Computed values

* Ni21Ge2B6 in Fm-3m, No. 225, neutral boron-site vacancy, μ_B at the B-rich limit: r²SCAN defect formation energy 1.9 eV
* cubic GeTe in Fm-3m, neutral Te vacancy, Te-rich: r2SCAN+rVV10 (remark: Another defect let the crystal relax to a form that is 11 meV per atom lower, so the crystal is unstable at 0 K, and these numbers are for the undistorted form) defect formation energy 2.5 eV
* BeHgTe2 in I-42d, No. 122, neutral mercury-site vacancy, μ_Hg at the Hg-rich limit: r2SCAN+rVV10 defect formation energy 1.6 eV
* SnZnLa in P63/mmc, No. 194, neutral lanthanum-site vacancy, Wyckoff position 2b (0, 0, 0.25), in the La-rich limit: r²SCAN defect formation energy 3.7 eV